HSE06 ΔSCF on r2SCAN+rVV10 geometries predicts that a C atom (in C7H13HfN2; bonded to 3 H and N; one of 2 alike) of the adsorbed product of the step O-Hf(C5H5)(NMe2)2* + NH3 → O-Hf(C5H5)(NH2)(NMe2)* + HNMe2 (earlier: HfCp(NMe2)3 binds at O-H and loses NMe2 as HNMe2) on α-cristobalite SiO2(101) surface with 4.9 single silanol groups per nm² (coverage 0.61 per nm²) (remark: not checked against measurements; the product may have lower forms) has a XPS C 1s chemical shift referenced to C bonded to 3 H and one N in gaseous tris(dimethylamido)cyclopentadienylhafnium of 0.45 eV. PBEsol ΔSCF on r2SCAN+rVV10 geometries gives a C atom (in C12H10Mo; bonded to H, 2 C and Mo, and to Ru of the surface) of reacted Mo(C6H6)2 (split into C12H10Mo (on Ru) and 2 × H (on Ru)) on bare Ru(0001) (coverage 0.99 per nm²) (remark: not checked against measurements; other products may be lower) a core-level C 1s binding-energy shift (relative to C bonded to H, 2 C and Mo in gaseous Mo(C6H6)2, after adding the adsorbate-free surface's work function) of -0.63 eV. HSE06 ΔSCF on r2SCAN+rVV10 geometries predicts that a C atom (bonded to 2 H and 2 C; 3.0 Å above the adsorbate-free surface's top heavy atom) of intact adsorbed BuSH on clean Si(100)-p(2×2) surface with asymmetric dimers (coverage 0.85 per nm²) (remark: not checked against measurements) has a core-level C 1s binding-energy shift (relative to C bonded to 2 H and 2 C in gaseous BuSH, 1.52 and 1.53 Å from its heavy neighbours) of -0.18 eV. PBEsol ΔSCF on r2SCAN+rVV10 geometries predicts that a C atom (bonded to 3 H and O; one of 4 alike) of intact adsorbed Hf(OMe)4 on β-Si3N4(0001) slab terminated by 6.0 NH2 and 6.0 NH per square nanometer of surface (coverage 0.67 per nm²) (remark: not checked against measurements) has a C 1s XPS chemical shift from C bound to 3 H and one O in gas-phase hafnium(IV) methoxide of -1.58 eV.